Task: estimate the HSE06@PBE result for the (010) surface of MgZnO2 (space group Pmc21) (16.8 Å film).
Answer: calculated energy gap 3.43 eV
In experiments on Mg0.5Zn0.5O (alloy), the band gap is 4.5 eV (film, metastable solid solution).

Q: What does DFT (PBEsol) give for hcp Pd (space group P6_3/mmc)?
A: The calculated energy gap is 0.00 eV.
Measurements on Pd (phase not stated) find a band gap of 0 eV (a metal, no gap).

Q: What does HSE06@PBE give for a (110)-cut slab of InP (≈8 Å thick, P → Sb substitution at the outermost P sites)?
A: The calculated energy gap is 1.19 eV.

Task: estimate the r2SCAN+D4 result for a two-dimensional crystal of monoclinic In6Se3Te2S (space group Cm) (1 monolayer).
Answer: calculated energy gap 1.96 eV